Calculated properties

When vanadium monocarbide (P63/mmc) is calculated with DFT (r2SCAN), the net magnetization is 0.00 Bohr magnetons per atom.
When SiC3 (P42/nmc) is calculated with G₀W₀@r2SCAN, the minimum direct G0W0 band gap (r2SCAN starting point) is 2.94 eV and the G₀W₀/r²SCAN gap difference E_g(direct) − E_g(fundamental) is 0.20 eV.
When ZnGe2Se (R3m) is calculated with hybrid DFT (HSE06), the HSE06 conduction-band complexity factor is 3, the minimum eigenvalue of the electron effective mass tensor at the HSE06 level is 0.19 m_0, the largest principal electron effective mass (HSE06) is 0.26 m_0, the smallest HSE06 direct gap between the first and second conduction bands near the band edge is 1 eV, the assured electron complexity factor (HSE06) is 3 and the assured conduction-band density of states effective mass at the HSE06 level is 0.48 m_0.
When AlSnF5 (C2/m) is calculated with DFT (r2SCAN), the incompressibility is 24 GPa.
We ran DFT (r2SCAN) on La2Lu(BO3)3 (P21/c) (temperature: 300) and found that its 4-phonon to total scattering rate ratio for heat-carrying modes (phonon BTE, r2SCAN, 300 K) is 7.6 % and its phonon MFP at 50% of cumulative κ_L at room temperature from the Boltzmann transport equation with r2SCAN is 18.3 nm.
We ran hybrid DFT (HSE06) on BaSr6PbBe4Ti7O26 (Cm) and found that its computed energy gap is 3.24 eV.
When BaSrErTaO6 (Cm) is calculated with r2SCAN+rVV10, the mean atomic volume is 14.3 Å^3/atom.
When NaFe4B2N2F10 (P21) is calculated with r2SCAN+U, the enthalpy of formation is -2.33 eV per atom.
We ran DFT (r2SCAN) on BaCaTl6 (P4/mmm) and found that its incompressibility is 33 GPa.
We ran DFT (r2SCAN) on KBaBi (P63/mmc) and found that its incompressibility is 22 GPa.
When Ba3Bi2O6 (I4/mmm) is calculated with AMSET (on HSE06's bands), the electron mobility (μ_e) in the PD is 16.4 cm² V⁻¹ s⁻¹ and the hole drift mobility in the photodiode is 90.7 cm² V⁻¹ s⁻¹.
When the (10-13) Ba2Pd surface (P-3m1) is calculated with DFT (r2SCAN) (remark: perhaps lowered by a distortion), the surface energy σ is 0.35 J m⁻².
When rhombohedral tungsten disulphide is calculated with r2SCAN+D4, the enthalpy of formation is -0.92 eV per atom. Measurements on WS2 (hexagonal, P63/mmc) find a formation enthalpy of -259.4 kJ/mol, or -0.8962 eV/atom (298 K).
We ran r2SCAN+rVV10 on KBa3Bi3SnO12 (R-3m) and found that its ρ_calc is 7.51 g/cc, its ΔE vs. competing phases is 13 meV/atom, its cohesion energy is 4.66 eV per atom and its density of states at the Fermi energy is 0.07 per eV per atom.
When KWMo2Te3 (P21/m) is calculated with phonons alone in r2SCAN, at 300 K, the electronic mean free path ℓ at room temperature calculated with r²SCAN is 3.4 nm.
We ran DFT (r2SCAN) on SrCuTeF (P4/nmm) and found that its mean atomic volume is 20.7 Å^3/atom.
We ran hybrid DFT (HSE06) on AuInGeTe4 (I-4) and found that its computed smallest valence-to-conduction band separation at the same k-point is 1.00 eV.
When the (001) AgHg2InS4 surface (I-42m) is calculated with r2SCAN+rVV10, the ionisation energy is 5.73 eV.
We ran DFT (r2SCAN) on orthorhombic yttrium tungstate and found that its static ε_r is 6.1.
We ran hybrid DFT (HSE06) on LaGeSbO6 (P312) and found that its computed smallest valence-to-conduction band separation at the same k-point is 5.80 eV, its ρ_calc is 6.00 g/cc and its ΔE vs. competing phases is -42 meV/atom.
When BaRu2O8 (C2/m) is calculated with DFT (r2SCAN), the incompressibility is 31 GPa.
We ran r2SCAN+rVV10 on CsPrZnSeS2 (Pnma) (remark: 4f moments left out) and found that its net magnetization is 0.00 Bohr magnetons per atom.
We ran DFT (r2SCAN) on Mg4CdS5 (Cmc21) and found that its net magnetization is 0.00 Bohr magnetons per atom.
When the (0001) surface of Nb3Mo2B12 (R-3m) is calculated with DFT (r2SCAN), the surface energy σ is 2.86 J m⁻².